Q: What does r²SCAN+rVV10 give for the reaction Si-C + H2 → Si-H + H-C of one molecule with one Si-C bond in a-SiCN:H with 21 at.% H (modeled as Si46N32C26H28) (at one 2.03 Å bond picked for a low transition state, with the attacked Si bonded to 2 N and 2 C, and the leaving C to 4 Si at angles of 112°, 121° and 131° to the bond, in the product) (remark: the glass is a bond-switching model)?
A: The atoms-in-molecules (AIM) charge on the Si undergoing attack is 2.89 e, the AIM charge on the departing carbon atom is -1.98 e, the Bader charge on the attacking H atom of the molecule is -0.66 e and the transferred-H Bader charge is -0.02 e.

Q: What does r²SCAN+rVV10 give for the reaction Si-O + HBr → Si-Br + H-O of one molecule with one Si-O bond in B- and P-doped silica glass with B:P:Si = 3:2:14 (simulated as Si28B6P4O75) (at one 1.62 Å bond picked for a low transition state, with the attacked Si bonded to 4 O, and the leaving O to 1 B and 1 Si at an angle of 123° to the bond, before the molecule comes) (remark: the glass is a bond-switching model)?
A: The atoms-in-molecules (AIM) charge on the Si undergoing attack is 3.26 e and the AIM charge on the departing oxygen atom is -1.62 e.

Q: What does r²SCAN+rVV10 give for the reaction Si-O + HCl → Si-Cl + H-O of one molecule with one Si-O bond in glassy Si4O5N2 (after reaction at a typical Si–O bond with length 1.62 Å and Si–O–Si angle 124°, attacked Si initially having 3 O and 1 N neighbors, leaving O having 2 Si) (remark: a learned potential made the glass; the attacked bond doesn't fully break)?
A: The atoms-in-molecules (AIM) charge on the Si undergoing attack is 3.17 e, the AIM charge on the departing oxygen atom is -1.50 e, the Bader charge of the chlorine from the molecule is -0.74 e and the transferred-H Bader charge is 0.66 e.

Task: estimate the r²SCAN+rVV10 result for the reaction Si-Si + HCl → Si-Cl + H-Si of one molecule with one Si-Si bond in Si-rich a-SiN:H with 13 at.% H (Si52N56H16 model) (at one 2.6 Å bond picked for a low product, with the attacked Si bonded to 2 N and 2 Si, and the leaving Si to 1 N and 3 Si at angles of 109°, 112° and 126° to the bond, before the molecule comes) (remark: the glass is a bond-switching model).
Answer: atoms-in-molecules (AIM) charge on the Si undergoing attack 1.58 e and AIM charge on the departing silicon atom 0.91 e

Task: estimate the r²SCAN+rVV10 result for the reaction Si-O + HBr → Si-Br + H-O of one molecule with one Si-O bond in FSG dielectric (SiOF) with [F] = 7 at.% (Si36F8O68) (transition state for attack on a representative 1.62 Å Si–O bond, attacked Si coordinated by 4 O, leaving O by 2 Si at 150° to that bond) (remark: the glass is a bond-switching model).
Answer: atoms-in-molecules (AIM) charge on the Si undergoing attack 3.13 e, AIM charge on the departing oxygen atom -1.46 e, Bader charge of the bromine from the molecule -0.65 e and transferred-H Bader charge 0.64 e

Task: estimate the r²SCAN+rVV10 result for the reaction Si-O + H2 → Si-H + H-O of one molecule with one Si-O bond in amorphous Si40O70 (SiOₓ, x = 1.75) (at one 1.63 Å bond picked as typical, with the attacked Si bonded to 3 O and 1 Si, and the leaving O to 2 Si at an angle of 144° to the bond, with the molecule beside it, before it reacts) (remark: the glass is a bond-switching model).
Answer: atoms-in-molecules (AIM) charge on the Si undergoing attack 2.56 e, AIM charge on the departing oxygen atom -1.64 e, Bader charge on the attacking H atom of the molecule 0.02 e and transferred-H Bader charge -0.02 e

Task: estimate the r²SCAN+rVV10 result for the reaction Si-O + NH3 → Si-NH2 + H-O of one molecule with one Si-O bond in glassy CaMgSi2O6 (at one 1.62 Å bond picked for a low transition state, with the attacked Si bonded to 4 O, and the leaving O to 1 Si, 2 Mg and 1 Ca at angles of 77°, 96° and 147° to the bond, before the molecule comes) (remark: a learned potential made the glass).
Answer: atoms-in-molecules (AIM) charge on the Si undergoing attack 3.18 e and AIM charge on the departing oxygen atom -1.62 e

Q: What does r²SCAN+rVV10 give for the reaction Si-N + HBr → Si-Br + H-N of one molecule with one Si-N bond in amorphous SiOCN containing 11 atomic percent hydrogen (modeled as Si40O40N18C10H14) (at one 1.74 Å bond picked as typical, with the attacked Si bonded to 3 O and 1 N, and the leaving N to 1 H and 2 Si at angles of 107° and 139° to the bond, in the product) (remark: the glass is a bond-switching model; the attacked bond doesn't fully break)?
A: The atoms-in-molecules (AIM) charge on the Si undergoing attack is 3.12 e, the AIM charge on the departing nitrogen atom is -1.66 e, the Bader charge of the bromine from the molecule is -0.68 e and the transferred-H Bader charge is 0.48 e.